DFT results

Task: estimate the MVS result for PtS2 (platinum(IV) sulfide) (space group #186).
Answer: electron effective mass 0.36 m_0

Q: What does r2SCAN+D3(BJ) give for GaGeS3 (space group P-31m)?
A: The electron effective mass is 0.20 m_0.

Task: estimate the HSE06 result for ordered MgS0.5Se0.25Te0.25 (space group #115).
Answer: electron effective mass 0.26 m_0

Task: estimate the r2SCAN result for MgTiO3 (space group Cmcm) (on the lattice of MgSiO3).
Answer: electron effective mass 0.97 m_0

Task: estimate the r2SCAN result for NaScO2 (space group #166) (in the NaYbO2 lattice).
Answer: electron effective mass 1.43 m_0

Task: estimate the AM05 result for CsPbI3 (caesium lead iodide) (space group #63) (remark: doubtful).
Answer: electron effective mass 0.34 m_0

Q: What does GLLB-SC give for titanite-type CaSi2O5 (space group #15)?
A: The electron effective mass is 0.48 m_0.

Task: estimate the rev-vdW-DF2 result for SO3 (sulfuric anhydride) (space group #14) (+2% strain along [001], no Poisson relaxation).
Answer: electron effective mass 0.82 m_0

Task: estimate the WC result for RaAgSF (space group #129).
Answer: electron effective mass 0.25 m_0

Q: What does HLE16 give for ordered Rb1.5Na0.5S (space group #115)?
A: The electron effective mass is 0.47 m_0.

Q: What does HSE06 give for In2Al4As3P3 (space group #156) ((0001)-plane biaxial strain: -0.75%)?
A: The electron effective mass is 0.33 m_0.

Task: estimate the LDA+SOC result for CBr4 (carbon tetrabromide) (space group #121).
Answer: electron effective mass 1.52 m_0